{"formula": "V_O near the a-Al2O3/1L-WSe2 interface", "case": "2.1 Å deep in the a-Al2O3 layer measured from interface 1, bonded to 3 Al", "xc": "HISS", "remark": "one site in one model; shallow levels aren't counted; a lower structure may be missing", "stable charge state across the band gap of monolayer WSe2 [e]": 2}